{"formula": "monoclinic Cu2SiS3", "xc": "DFT (PBEsol)", "a-axis length [Å]": 6.268, "b [Å]": 11.02, "length of lattice vector c [Å]": 6.266, "density [g/cm³]": 4.072, "mean distance to the closest neighbouring atom [Å]": 2.173, "β angle of the conventional unit cell [degrees]": 108.6, "experiment": "a = 5.29, c = 10.156 Å (low-temperature form, 298 K, on the paper's own axes), density = 3.63 g/cm³ (low-temperature)"}
{"formula": "PbSnSe2", "sg": "P4/nmm", "xc": "DFT (PBEsol)", "a-axis length [Å]": 4.251, "length of lattice vector c [Å]": 12.07}